Computed values

compound, symmetry, system, theory, remark, ballistic conductance per unit area across the (001) plane [×10¹⁵ S/m²], ballistic conductance per unit area across the (100) plane [×10¹⁵ S/m²], ballistic conductance per unit area across the (110) plane [×10¹⁵ S/m²], ballistic conductance per unit area across the (101) plane [×10¹⁵ S/m²], ballistic conductance per unit area across the (111) plane [×10¹⁵ S/m²]
Te1 Tl1, I4/mcm, DFT-r2SCAN optimised crystal structure, DFT-PBEsol, "without dispersion, so weakly bound layers or chains may lie too far apart", 0.218, 0.0836, 0.0832, 0.203, 0.191